Calculated properties

AM05 gives ordered MoAs$_{0.5}$P$_{0.5}$ (Pmm2) (1/1 SL) a calculated energy gap of 0.0 eV.
r²SCAN gives TaIr5 (Cmmm) a calculated energy gap of 0.0 eV.
rSCAN gives Mo$_3$Ta (P4/mmm) a calculated energy gap of 0.0 eV.
HSE06 predicts that MnSe (P63/mmc) (remark: not the ground state) has a calculated energy gap of 0.0 eV. In the lab, MnSe (NaCl type, Fm-3m) shows a band gap of 2.5 eV.